Calculated properties

crystal  symmetry  case  functional  remark  principal ⁶⁹Ga hyperfine value (smallest in size) [MHz]  principal ⁶⁹Ga hyperfine value (middle in size) [MHz]  principal ⁶⁹Ga hyperfine value (largest in size) [MHz]
α-GaN  -  interstitial titanium (Ti_{i}), charge +3, spin 1/2, about Cs symmetry, nucleus: Ga with 4 N at 1.94 to 2.00 Å, 3.64 Å from the atom with the most spin, mean of 2 alike  HSE06  the isotropic part lacks core polarization  9.36  9.71  12.3
InGaZnO4  P2/m  Ga on Zn's site next to interstitial O, Ga and Zn ordered in rows, charge 0, spin 1/2, about C1 symmetry, nucleus: Ga with 5 O at 1.88 to 1.92 Å, part of the defect, 1.88 Å from the atom with the most spin  HSE06  this charge is never the stable one; the isotropic part lacks core polarization  -101  -106  -110